DFT results

When Zr-substituted perovskite BaTiO3 (5 Zr on Ti sites per 8 formula units) (one quasi-random cell, stress-free, space group Pm, pseudocubic axes a ≤ b ≤ c) is calculated with DFT-LDA (remark: not checked against measurements; functionals give different space groups), the unit-cell dimension a is 4.069 Å, the lattice constant b is 4.084 Å, the unit-cell dimension c is 4.085 Å, the cell volume per formula unit is 67.88 Å³, the average cation–anion–cation bond angle between linked octahedra is 172.0 ° and the largest departure of a unit-cell angle from 90° is 0.1 °.